We ran BLYP on Sc2IrNiPt2 in C2/m (remark: doubtful: it includes the strain energy of another functional's geometry) and found that its Sc2IrNi3–Sc2IrPt3 mixing energy (R-3m endmembers as reference) is -63.41 meV atom⁻¹.